Co5 Ga6 Mn1 (Immm, orthorhombic), neutral manganese on the cobalt site (Mn(Co)) (site 1 of 3), 24-atom cell, from the pure elements by DFT-r2SCAN (remark: doubtful) => formation enthalpy 0.50 eV
LaZn4 (Cmcm), neutral Zn vacancy (site 3 of 3), 30-atom cell, Zn-rich by DFT-PBEsol => formation enthalpy 1.29 eV
Ge2 S3 Sb1 (P-1, triclinic), neutral germanium-site vacancy (V(Ge)) (3-fold site), 36-atom cell, from the pure elements by DFT-HSE06 (remark: doubtful: it includes the strain energy of another functional's geometry) => formation enthalpy 0.78 eV
Al5 As3 Ga1 P3 (Pm, monoclinic), neutral phosphorus-site vacancy (V(P)) (site 2 of 3), 24-atom cell, from the pure elements by DFT-r2SCAN => formation enthalpy 4.41 eV